Calculated properties

DFT-r2SCAN predicts that a SrZn(001) slab (Pnma) (12.4 Å thick layer) has a nearest-neighbor distance averaged over all atoms of 2.887 Å, a geometric slab thickness excluding atomic radii of 11.02 Å and a smallest interatomic separation of 2.525 Å.

DFT-PBEsol predicts that a slab cut parallel to the (10-10) plane of Hf2ZnC (film thickness ~8 Å, plane indexed on the ordered lattice, Sn replacing the outermost Zn atoms) has a nearest-neighbor distance averaged over all atoms of 2.358 Å, a thickness excluding van der Waals radii of 7.121 Å and a dNN between a substituted site and the rest of the film of 2.885 Å.